Simulation summary

[DFT (r2SCAN)] Sr6MgHf(BO3)6 [R-3]: volume per atom = 12.2 Å^3/atom
[r²SCAN+rVV10] sodium platinum sulfide (NaPt4S8) [R-3m] (remark: the magnetic order is undecided): net magnetic moment μ = 0.00 Bohr magnetons per atom
[the study of doping limits (r²SCAN+rVV10, against HSE06's band edges)] Ag2In2GeS6 [Cc]: E_CBM − E_pin for n-type doping = 0.17 eV, p-type doping limit above the VBM = 0.66 eV
[hybrid DFT (HSE06)] ZrTi2N4 [Fd-3m]: calculated VBM–CBM gap = 1.15 eV
[DFT (r2SCAN)] Pd6PtIn intermetallic [C2/m]: volume per atom = 15.4 Å^3/atom
[DFT (r2SCAN)] SrGeTeO6 [P312]: net magnetic moment μ = 0.00 Bohr magnetons per atom
[r²SCAN+rVV10] ZnTeF6 [R-3]: calculated VBM–CBM gap = 3.95 eV
[DFT (r2SCAN)] beta-Au7Ga2 (remark: with most of the surface rearranged): Wulff shape elongation = 1, flatness of the Wulff construction = 1.037, area-averaged γ of the equilibrium crystal shape (ECS) = 0.79 J m⁻², formation energy of a 5-nanometer particle = 0.026 eV atom⁻¹, Wadell sphericity of the Wulff polyhedron = 0.98